CsCdTlCl₆ (P312, #149), under biaxial strain of +1.5% in the (0001) plane, other dimensions fixed / r2SCAN+rVV10 / calculated Eg 2.85 eV
MgHfF6 (R-3) / revPBE0+SOC / calculated Eg 10.63 eV